Computed values

At the a fit to the RPA's screening (on r2SCAN's bands) level, chalcopyrite CuAlS2 (I-42d) shows a reciprocal screening length of 1.28 Å⁻¹.
According to r2SCAN, the (30-1) surface of Cu2B2TeS3 (C2) has a surface energy of 0.29 J/m^2.
According to r2SCAN, Ta₂Se₂S (No. 11) has a bulk modulus B_0 of 81 GPa.
According to r2SCAN+rVV10, NbNi₂Te₃(10-1) (No. 11) (without spin polarization) has a surface energy of 0.20 J/m^2.
At the r2SCAN's bands fitted to HSE06's (with spin-orbit coupling) level, InGeTe₃ (No. 148) (temperature: 600, bands: hse06, carriers: holes, doping: 19) shows an E_g of the adopted band structure in HSE06 with spin-orbit interaction of 0.95 eV.
At the at 0 K, r2SCAN+rVV10 level, CsGa₃(SeO₃)₂F₆ (No. 186) shows a largest clamped electro-optic coefficient of 1.16 pm/V, a maximum clamped electro-optic figure of merit n³r of 4.9 pm/V and a clamped n³r/ε in the optimal direction (ε parallel to the applied field) of 0.80 pm/V.
At the r2SCAN level, Cd₅SeS₄ (No. 160) shows an average volume per atom of 26.1 Å³ per atom.
According to PBEsol, MgHg₁₂ (No. 204) has a bulk modulus B_0 of 43 GPa.
According to r2SCAN, Ca5Ge3O11 (P-1) has a formation energy from the elements of -2.72 eV atom⁻¹.
At the r2SCAN level, Sc₃ZnO (No. 221) shows an electrical resistivity of a square nanowire 8 nm wide at 300 K (r2SCAN, with any SOC correction) of 38.9 μΩ·cm, an electron Drude lifetime τ_D at T = 300 K from r2SCAN, with spin–orbit correction if any of 22.6 fs, an electron-phonon resistivity at 77 K in the Ziman approximation of 2.24 μΩ·cm, a Drude plasma frequency from r2SCAN, SOC-corrected where applicable of 3.02 eV, a temperature coefficient of the phonon-limited resistivity at 300 K (r2SCAN, with any spin-orbit correction) of 0.408 % per K and a resistivity anisotropy ρ_max/ρ_min (r2SCAN, with any spin-orbit correction) of 1.00.
According to r2SCAN, GaAl2N3 (Cm) has a κ_lat along the a axis at 300 K from the phonon Boltzmann equation in r2SCAN of 110.27 W/m·K, a lattice thermal conductivity along the b axis at 300 K (BTE, r2SCAN) of 155.99 W/m·K, a κ_ph ∥ c (300 K, BTE, r2SCAN) of 116.51 W/m·K, a phonon mean free path at 50% cumulative lattice thermal conductivity at 300 K (BTE, r2SCAN) of 624.8 nm, an isotope-pure κ_ph at T = 300 K, averaged over directions (BTE, r2SCAN) of 134.59 W/m·K and a r2SCAN BTE 4ph share of heat-carrying phonon scattering at T = 300 K of 2.0 %.
At the HSEsol level, Ruddlesden-Popper Ca₃Ti₂O₇ shows a formation energy from the elements of -3.33 eV atom⁻¹. In experiments on Ca3Ti2O7 (Cmc21), the formation enthalpy is -3950.5 kJ/mol (298 K).
According to r2SCAN, SrLa₂Ga₆(0001) (No. 191) has a surface energy of 1.04 J/m^2.
According to HSE06, AgCdGaS₃ (No. 8) has a calculated bandgap energy of 1.51 eV.
According to r2SCAN, Nb₃NiSi₃(001) (No. 12) (without spin polarization) has a surface energy of 2.00 J/m^2.
According to r2SCAN, Sc₂InS (No. 194) (spin-orbit: if heavy) has an ω_log of 13.8 meV and a λ × mean-squared phonon energy from r2SCAN (SOC correction included, if any) of 147 meV².
At the r2SCAN level, BaGa₂B₂O₇ (No. 63) shows a largest principal value of the r2SCAN BTE lattice thermal conductivity tensor at 300 K of 4.77 W/m·K.
At the r2SCAN level, the (11-1) surface of Rb2BaO2 (P21/c) shows an E_vac − E_VBM of 2.21 eV.
According to Eliashberg theory (on r2SCAN's linear response, with PBEsol's spin-orbit correction), Zr₃TlN (No. 63) has a λ × mean-squared phonon energy from r2SCAN (SOC correction included, if any) of 230 meV² and a logarithmic average phonon frequency ω_log in r2SCAN, including any spin-orbit correction of 17.1 meV.
According to PBEsol, BaAgIn4 (Cmcm) has a formation energy from the elements of -0.33 eV atom⁻¹.
According to HSEsol, ZnAlPS (No. 160) has a formation energy from the elements of -0.85 eV atom⁻¹.
According to r2SCAN+rVV10, Ba3O2 (I41md) has a calculated density of 4.04 g/cm^3, an E_compound − E_competing phases of 84 meV atom⁻¹, an E_coh of 4.64 eV atom⁻¹ and a DOS(E_F) of 0.18 per eV per atom.
According to r2SCAN's bands fitted to HSE06's (with spin-orbit coupling), Mg₅Te₄S (No. 82) (temperature: 900, bands: hse06, carriers: electrons, doping: 19) has an E_g of the adopted band structure in HSE06 with spin-orbit interaction of 3.05 eV.
At the Boltzmann equation in r2SCAN level, orthorhombic YF₃ shows a coherence fraction κ_C/(κ_P + κ_C) at 300 K from r2SCAN BTE calculations of 12.00 %, a lattice thermal conductivity anisotropy ratio κ_max/κ_min at 300 K (BTE, r2SCAN) of 1.57, a κ_lat along the lowest-conductivity axis (T = 300 K, BTE, r²SCAN) of 3.18 W/m·K, a mean phonon Γ/ω (r2SCAN, 300 K) of 2.5 % and an orientationally averaged κ_lat at 300 K from r2SCAN of 4.38 W/m·K.